Relaxed structures from a DFT study of a neutral P atom on Sb's site in clean InSb(110)

They can include metastable forms and reference structures, such as a clean host or a free molecule. Learned potentials proposed many of the starting structures, and made any amorphous part.

A slab (H12In54PSb53), relaxed in r2SCAN+rVV10 with the first 24 atoms held:
120
Lattice="13.8336 0 0 0 13.0424 0 0 0 32.5" pbc="T T F"
H 0 1.01 6
H 4.611 1.01 6
H 9.222 1.01 6
H 2.306 3.898 6.024
H 6.917 3.898 6.024
H 11.528 3.898 6.024
H 0 7.532 6
H 4.611 7.532 6
H 9.222 7.532 6
H 2.306 10.419 6.024
H 6.917 10.419 6.024
H 11.528 10.419 6.024
In 0 0 7.429
In 4.611 0 7.429
In 9.222 0 7.429
Sb 2.306 4.891 7.429
Sb 6.917 4.891 7.429
Sb 11.528 4.891 7.429
In 0 6.521 7.429
In 4.611 6.521 7.429
In 9.222 6.521 7.429
Sb 2.306 11.412 7.429
Sb 6.917 11.412 7.429
Sb 11.528 11.412 7.429
In 2.306 3.15 9.666
In 6.917 3.151 9.667
In 11.527 3.151 9.667
In 2.306 9.672 9.667
In 6.917 9.672 9.668
In 11.527 9.672 9.668
Sb 0 1.522 9.771
Sb 4.611 1.521 9.771
Sb 9.222 1.521 9.771
Sb 0 8.043 9.771
Sb 4.611 8.043 9.771
Sb 9.222 8.042 9.771
Sb 2.306 4.768 11.993
Sb 6.917 4.768 11.996
Sb 11.528 4.768 11.996
Sb 2.306 11.29 11.995
Sb 6.917 11.289 11.997
Sb 11.528 11.289 11.997
In -0.001 6.396 12.054
In 4.612 6.396 12.054
In 9.222 6.396 12.056
In 0 12.918 12.054
In 4.612 12.918 12.055
In 9.223 12.917 12.055
Sb -0.001 1.516 14.341
Sb 4.612 1.516 14.341
Sb 9.222 1.516 14.342
In 2.305 3.145 14.308
In 6.917 3.147 14.314
In 11.527 3.147 14.315
Sb -0.001 8.038 14.34
Sb 4.612 8.038 14.34
Sb 9.222 8.039 14.342
In 2.305 9.668 14.312
In 6.917 9.669 14.316
In 11.528 9.669 14.316
Sb 2.306 4.768 16.624
Sb 6.92 4.768 16.635
Sb 11.524 4.768 16.635
In 4.613 6.396 16.631
In 9.222 6.404 16.638
In 13.832 6.396 16.631
Sb 2.305 11.289 16.631
Sb 6.918 11.287 16.639
Sb 11.526 11.287 16.638
In 4.613 12.917 16.632
In 9.222 12.92 16.635
In 13.831 12.917 16.633
Sb 4.615 1.52 18.921
Sb 9.222 1.511 18.933
Sb 13.83 1.521 18.921
In 2.306 3.147 18.942
Sb 4.613 8.041 18.92
Sb 9.222 8.043 18.934
Sb 13.831 8.042 18.92
In 6.92 3.151 18.959
In 11.524 3.151 18.959
In 2.305 9.67 18.953
In 6.916 9.676 18.968
In 11.528 9.676 18.968
In 0.005 6.407 21.208
In 4.604 6.407 21.21
In 9.222 6.4 21.221
In 0.002 12.933 21.215
In 4.609 12.933 21.216
In 9.222 12.909 21.222
Sb 2.305 4.756 21.261
Sb 6.912 4.762 21.282
Sb 11.531 4.762 21.282
Sb 2.305 11.29 21.27
Sb 6.908 11.273 21.305
Sb 11.537 11.273 21.305
Sb 9.222 1.539 23.514
Sb 0.01 1.55 23.52
Sb 4.599 1.551 23.52
Sb 9.222 8.05 23.53
Sb 0.021 8.052 23.52
Sb 4.59 8.052 23.521
In 2.305 9.722 23.646
In 2.304 3.213 23.663
In 6.913 3.177 23.654
In 11.53 3.178 23.654
In 6.908 9.685 23.685
In 11.537 9.685 23.684
In 0.139 5.835 25.239
In 4.473 5.835 25.238
In 9.223 5.897 25.332
In 0.001 12.441 25.313
In 4.605 12.442 25.313
In 9.218 12.433 25.31
P 2.306 4.624 25.8
Sb 6.847 4.554 26.136
Sb 11.598 4.554 26.137
Sb 2.303 11.068 26.152
Sb 6.91 11.076 26.164
Sb 11.529 11.076 26.164

A slab (H12In54PSb53), relaxed in r2SCAN+rVV10 with the first 24 atoms held:
120
Lattice="13.8336 0 0 0 13.0424 0 0 0 32.5" pbc="T T F"
H 0 1.01 6
H 4.611 1.01 6
H 9.222 1.01 6
H 2.306 3.898 6.024
H 6.917 3.898 6.024
H 11.528 3.898 6.024
H 0 7.532 6
H 4.611 7.532 6
H 9.222 7.532 6
H 2.306 10.419 6.024
H 6.917 10.419 6.024
H 11.528 10.419 6.024
In 0 0 7.429
In 4.611 0 7.429
In 9.222 0 7.429
Sb 2.306 4.891 7.429
Sb 6.917 4.891 7.429
Sb 11.528 4.891 7.429
In 0 6.521 7.429
In 4.611 6.521 7.429
In 9.222 6.521 7.429
Sb 2.306 11.412 7.429
Sb 6.917 11.412 7.429
Sb 11.528 11.412 7.429
In 11.528 3.15 9.667
In 2.306 3.152 9.668
In 6.917 3.152 9.668
In 2.306 9.671 9.665
In 6.916 9.67 9.665
In 11.528 9.673 9.667
Sb 0.001 1.521 9.772
Sb 4.611 1.522 9.77
Sb 9.222 1.521 9.772
Sb -0.001 8.043 9.77
Sb 4.611 8.04 9.774
Sb 9.223 8.043 9.77
Sb 2.304 4.77 11.996
Sb 6.918 4.77 11.996
Sb 11.528 4.767 11.996
Sb 2.306 11.288 11.992
Sb 6.917 11.288 11.992
Sb 11.528 11.292 11.995
In 4.611 6.397 12.062
In 9.225 6.397 12.054
In 13.831 6.398 12.053
In 0.001 12.918 12.057
In 4.611 12.916 12.052
In 9.221 12.918 12.058
Sb 0 1.516 14.345
Sb 4.611 1.517 14.336
Sb 9.222 1.517 14.345
In 2.305 3.146 14.311
In 6.917 3.146 14.312
In 11.528 3.146 14.314
Sb 9.228 8.039 14.34
Sb 13.827 8.038 14.34
In 2.303 9.663 14.306
In 6.918 9.664 14.306
In 11.528 9.679 14.317
Sb 4.611 8.035 14.353
Sb 11.528 4.749 16.646
Sb 2.302 4.769 16.629
Sb 6.921 4.77 16.63
In 4.611 6.391 16.648
In 9.231 6.394 16.629
In 13.825 6.394 16.629
Sb 2.303 11.291 16.618
Sb 6.918 11.292 16.618
Sb 11.527 11.302 16.639
In 0.005 12.929 16.647
In 4.61 12.919 16.627
In 9.217 12.93 16.646
Sb 0.028 1.518 18.95
Sb 4.611 1.524 18.915
Sb 4.611 8.049 18.933
Sb 9.224 8.034 18.919
Sb 13.831 8.035 18.918
In 2.302 9.674 18.935
In 6.92 9.673 18.935
Sb 9.195 1.517 18.951
In 11.528 3.116 18.967
In 2.323 3.178 18.968
In 6.899 3.177 18.967
In 11.527 9.671 18.953
In 9.23 6.376 21.197
In 13.824 6.376 21.195
In 0.027 12.915 21.241
In 4.612 12.925 21.198
In 9.195 12.914 21.243
Sb 11.527 4.723 21.289
Sb 2.334 4.792 21.295
Sb 6.886 4.791 21.295
In 4.611 6.51 21.292
Sb 6.892 11.249 21.275
Sb 2.331 11.25 21.275
Sb 11.528 11.303 21.265
P 4.611 8.071 23.379
Sb 0.025 1.528 23.549
Sb 4.611 1.535 23.509
Sb 9.196 1.529 23.55
Sb 0.028 8.072 23.459
Sb 9.195 8.073 23.459
In 2.469 9.559 23.577
In 6.754 9.559 23.578
In 11.529 9.703 23.614
In 11.528 3.148 23.678
In 2.32 3.205 23.667
In 6.901 3.205 23.668
In 4.612 6.153 25.056
In 9.234 5.938 25.258
In 13.824 5.938 25.259
In 0.027 12.342 25.259
In 9.191 12.343 25.259
In 4.608 12.39 25.255
Sb 11.529 4.574 26.139
Sb 2.394 4.729 26.065
Sb 6.829 4.73 26.065
Sb 2.346 10.946 26.063
Sb 6.872 10.947 26.062
Sb 11.526 11.03 26.125

A slab (H12In54PSb53), relaxed in r2SCAN+rVV10 with the first 24 atoms held:
120
Lattice="13.8336 0 0 0 13.0424 0 0 0 32.5" pbc="T T F"
H 0 1.01 6
H 4.611 1.01 6
H 9.222 1.01 6
H 2.306 3.898 6.024
H 6.917 3.898 6.024
H 11.528 3.898 6.024
H 0 7.532 6
H 4.611 7.532 6
H 9.222 7.532 6
H 2.306 10.419 6.024
H 6.917 10.419 6.024
H 11.528 10.419 6.024
In 0 0 7.429
In 4.611 0 7.429
In 9.222 0 7.429
Sb 2.306 4.891 7.429
Sb 6.917 4.891 7.429
Sb 11.528 4.891 7.429
In 0 6.521 7.429
In 4.611 6.521 7.429
In 9.222 6.521 7.429
Sb 2.306 11.412 7.429
Sb 6.917 11.412 7.429
Sb 11.528 11.412 7.429
In 2.305 3.157 9.676
In 6.918 3.153 9.668
In 11.526 3.153 9.668
In 2.306 9.669 9.665
In 6.915 9.671 9.667
In 11.529 9.671 9.667
Sb 0 1.526 9.769
Sb 4.611 1.526 9.769
Sb 9.222 1.522 9.77
Sb 0 8.039 9.771
Sb 4.611 8.039 9.771
Sb 9.222 8.044 9.769
Sb 2.305 4.763 12.018
Sb 6.922 4.768 11.999
Sb 11.522 4.768 11.999
Sb 2.306 11.29 11.989
Sb 6.915 11.291 11.993
Sb 11.529 11.291 11.993
In 0.002 12.918 12.048
In 4.61 12.918 12.048
In -0.001 6.391 12.054
In 4.612 6.391 12.054
In 9.222 6.407 12.059
In 9.222 12.916 12.051
Sb 4.613 1.517 14.333
Sb 9.222 1.497 14.348
Sb 13.831 1.516 14.334
In 2.305 3.141 14.345
In 6.923 3.139 14.313
In 11.521 3.139 14.312
Sb 0 8.042 14.332
Sb 4.611 8.042 14.331
Sb 9.222 8.056 14.342
In 2.305 9.672 14.308
In 6.909 9.682 14.319
In 11.535 9.682 14.319
Sb 6.914 4.765 16.625
Sb 11.531 4.764 16.625
In 0.005 6.395 16.614
In 4.606 6.396 16.614
In 9.222 6.387 16.613
Sb 2.305 11.291 16.629
In 0.019 12.947 16.643
In 4.591 12.948 16.642
In 9.222 12.888 16.639
Sb 2.306 4.764 16.672
Sb 6.888 11.288 16.652
Sb 11.555 11.288 16.652
Sb 9.222 1.516 18.907
Sb 0.033 1.568 18.93
Sb 4.578 1.567 18.93
Sb 0.027 7.992 18.931
Sb 4.583 7.992 18.931
Sb 9.222 8.028 18.901
In 2.305 9.66 18.941
In 6.917 3.147 18.951
In 11.527 3.147 18.951
In 6.896 9.629 18.953
In 11.547 9.629 18.953
In 2.306 3.269 19.095
P 2.305 4.783 21.214
In 0.158 6.28 21.179
In 4.451 6.28 21.18
In 9.221 6.402 21.196
Sb 6.917 11.269 21.247
Sb 11.528 11.27 21.248
In 4.618 12.914 21.172
In 9.222 12.914 21.189
In 13.826 12.915 21.172
Sb 6.88 4.769 21.263
Sb 11.563 4.77 21.263
Sb 2.305 11.277 21.26
Sb 0.029 1.594 23.419
Sb 4.58 1.594 23.418
In 2.305 3.314 23.382
Sb 0.034 8.018 23.441
Sb 4.577 8.019 23.441
Sb 9.222 1.535 23.484
Sb 9.223 8.059 23.495
In 6.918 3.18 23.628
In 11.527 3.181 23.628
In 2.306 9.703 23.642
In 6.888 9.671 23.601
In 11.558 9.671 23.601
In 9.219 12.4 25.243
In 0.028 12.494 25.225
In 4.576 12.495 25.224
In 4.618 5.905 25.267
In 9.221 5.907 25.285
In 13.827 5.905 25.267
Sb 2.306 4.483 25.978
Sb 6.916 4.539 26.128
Sb 11.528 4.54 26.128
Sb 2.303 11.107 26.112
Sb 6.867 11.089 26.067
Sb 11.571 11.088 26.068

A slab (H12In54PSb53), relaxed in r2SCAN+rVV10 with the first 24 atoms held:
120
Lattice="13.8336 0 0 0 13.0424 0 0 0 32.5" pbc="T T F"
H 0 1.01 6
H 4.611 1.01 6
H 9.222 1.01 6
H 2.306 3.898 6.024
H 6.917 3.898 6.024
H 11.528 3.898 6.024
H 0 7.532 6
H 4.611 7.532 6
H 9.222 7.532 6
H 2.306 10.419 6.024
H 6.917 10.419 6.024
H 11.528 10.419 6.024
In 0 0 7.429
In 4.611 0 7.429
In 9.222 0 7.429
Sb 2.306 4.891 7.429
Sb 6.917 4.891 7.429
Sb 11.528 4.891 7.429
In 0 6.521 7.429
In 4.611 6.521 7.429
In 9.222 6.521 7.429
Sb 2.306 11.412 7.429
Sb 6.917 11.412 7.429
Sb 11.528 11.412 7.429
In 2.307 3.151 9.666
In 6.916 3.151 9.666
In 11.528 3.15 9.665
In 2.307 9.666 9.664
In 6.915 9.666 9.663
In 11.528 9.679 9.671
Sb 0.001 1.524 9.768
Sb 4.611 1.523 9.767
Sb 9.221 1.523 9.769
Sb 4.611 8.034 9.785
Sb 9.226 8.042 9.771
Sb 13.83 8.042 9.771
Sb 11.528 4.749 12.003
Sb 2.305 4.769 11.993
Sb 6.918 4.769 11.993
Sb 2.306 11.291 11.986
Sb 6.916 11.291 11.986
Sb 11.528 11.306 11.995
In 4.611 12.919 12.048
In 4.611 6.393 12.083
In 9.228 6.389 12.052
In 13.828 6.389 12.051
In 0.008 12.928 12.057
In 9.214 12.929 12.058
Sb 4.611 1.519 14.333
In 11.528 3.111 14.316
In 2.325 3.175 14.327
In 6.897 3.175 14.327
Sb 0.003 8.035 14.33
Sb 9.22 8.036 14.329
In 2.31 9.666 14.296
In 6.912 9.667 14.296
In 11.528 9.659 14.294
Sb 0.029 1.513 14.356
Sb 9.193 1.514 14.356
Sb 4.611 8.036 14.377
Sb 2.34 4.817 16.642
Sb 6.883 4.817 16.643
Sb 11.528 4.759 16.613
In 9.225 6.391 16.619
In 13.831 6.39 16.62
Sb 2.335 11.238 16.643
Sb 6.887 11.238 16.644
Sb 11.528 11.281 16.61
In 0.024 12.878 16.629
In 4.611 12.906 16.61
In 9.198 12.878 16.628
In 4.611 6.523 16.773
Sb 0.006 1.512 18.888
Sb 4.612 1.515 18.892
Sb 9.216 1.511 18.888
In 2.306 3.149 18.923
In 6.917 3.149 18.923
In 11.528 3.135 18.927
Sb 0.036 8.048 18.894
P 4.611 8.043 18.881
Sb 9.186 8.047 18.895
In 2.468 9.538 18.924
In 6.754 9.537 18.923
In 11.528 9.666 18.931
In 4.611 6.522 20.98
In 0.026 12.879 21.143
In 9.196 12.879 21.144
Sb 2.34 4.813 21.203
Sb 6.881 4.812 21.203
Sb 11.527 4.753 21.242
In 9.225 6.398 21.17
In 13.829 6.399 21.169
Sb 2.336 11.224 21.212
Sb 6.887 11.223 21.213
In 4.612 12.906 21.169
Sb 11.528 11.273 21.253
Sb 0.033 1.544 23.418
Sb 9.187 1.545 23.418
Sb 4.611 8.059 23.373
Sb 4.61 1.538 23.454
Sb -0.001 8.058 23.474
Sb 9.223 8.058 23.475
In 11.528 3.147 23.594
In 2.33 3.217 23.58
In 6.891 3.218 23.581
In 2.313 9.7 23.621
In 6.909 9.698 23.621
In 11.528 9.703 23.635
In 4.609 5.921 25.192
In 0.013 12.46 25.24
In 9.203 12.46 25.239
In 9.228 5.897 25.252
In 13.829 5.897 25.252
In 4.607 12.442 25.261
Sb 11.528 4.512 26.089
Sb 2.32 4.555 26.088
Sb 6.901 4.558 26.087
Sb 2.303 11.075 26.107
Sb 6.913 11.076 26.106
Sb 11.525 11.122 26.098

A slab (H12In54PSb53), relaxed in r2SCAN+rVV10 with the first 24 atoms held:
120
Lattice="13.8336 0 0 0 13.0424 0 0 0 32.5" pbc="T T F"
H 0 1.01 6
H 4.611 1.01 6
H 9.222 1.01 6
H 2.306 3.898 6.024
H 6.917 3.898 6.024
H 11.528 3.898 6.024
H 0 7.532 6
H 4.611 7.532 6
H 9.222 7.532 6
H 2.306 10.419 6.024
H 6.917 10.419 6.024
H 11.528 10.419 6.024
In 0 0 7.429
In 4.611 0 7.429
In 9.222 0 7.429
Sb 2.306 4.891 7.429
Sb 6.917 4.891 7.429
Sb 11.528 4.891 7.429
In 0 6.521 7.429
In 4.611 6.521 7.429
In 9.222 6.521 7.429
Sb 2.306 11.412 7.429
Sb 6.917 11.412 7.429
Sb 11.528 11.412 7.429
In 11.528 3.127 9.659
In 2.323 3.173 9.681
In 6.9 3.172 9.681
In 2.314 9.667 9.657
In 6.909 9.667 9.656
In 11.528 9.66 9.655
Sb 0.023 1.517 9.779
Sb 4.611 1.522 9.768
Sb 9.199 1.517 9.779
Sb 0.004 8.041 9.766
Sb 4.611 8.034 9.791
Sb 9.218 8.041 9.766
Sb 2.339 4.813 12.004
Sb 6.883 4.813 12.004
Sb 11.528 4.757 11.975
In 9.225 6.385 12.043
In 13.831 6.385 12.043
Sb 2.336 11.239 12.008
Sb 6.887 11.239 12.008
Sb 11.528 11.287 11.972
In 0.025 12.88 12.047
In 4.612 12.906 12.038
In 9.198 12.88 12.048
In 4.611 6.514 12.18
Sb 0.008 1.509 14.306
Sb 4.611 1.515 14.313
Sb 9.214 1.509 14.306
In 2.307 3.146 14.283
In 6.916 3.147 14.284
In 11.528 3.128 14.283
Sb 0.036 8.045 14.308
P 4.611 8.035 14.287
Sb 9.186 8.046 14.308
In 2.469 9.532 14.281
In 6.753 9.533 14.281
In 11.528 9.662 14.282
In 4.611 6.523 16.402
Sb 2.34 4.819 16.559
Sb 6.882 4.819 16.559
Sb 11.528 4.76 16.591
In 9.225 6.392 16.583
In 13.831 6.391 16.584
Sb 2.336 11.233 16.56
Sb 6.885 11.233 16.56
Sb 11.528 11.28 16.598
In 0.025 12.874 16.566
In 4.611 12.903 16.593
In 9.197 12.875 16.565
Sb 0.029 1.517 18.834
Sb 9.193 1.516 18.835
Sb 4.611 8.036 18.798
Sb 4.611 1.521 18.867
In 11.528 3.115 18.891
In 2.325 3.179 18.878
In 6.897 3.178 18.878
Sb 0.002 8.036 18.873
Sb 9.22 8.036 18.874
In 2.311 9.668 18.913
In 6.911 9.667 18.913
In 11.528 9.662 18.92
In 4.611 6.389 21.089
In 0.009 12.941 21.139
In 9.212 12.941 21.14
Sb 11.527 4.732 21.218
Sb 2.304 4.754 21.223
Sb 6.917 4.753 21.224
In 9.228 6.388 21.152
In 13.825 6.389 21.151
Sb 2.305 11.287 21.227
Sb 6.917 11.286 21.227
Sb 11.528 11.305 21.22
In 4.611 12.929 21.158
Sb 4.611 8.062 23.387
Sb 9.229 8.066 23.441
Sb 13.827 8.065 23.44
Sb 0.003 1.541 23.452
Sb 4.61 1.537 23.463
Sb 9.218 1.541 23.452
In 2.308 3.186 23.61
In 6.913 3.185 23.61
In 11.528 3.181 23.612
In 2.306 9.701 23.596
In 6.916 9.7 23.596
In 11.529 9.721 23.596
In 4.611 5.935 25.212
In 9.225 5.927 25.245
In 13.83 5.926 25.245
In 0.001 12.433 25.245
In 9.215 12.433 25.245
In 4.608 12.426 25.252
Sb 2.312 4.574 26.09
Sb 6.91 4.574 26.089
Sb 11.528 4.558 26.098
Sb 2.303 11.057 26.095
Sb 6.915 11.057 26.094
Sb 11.526 11.073 26.096
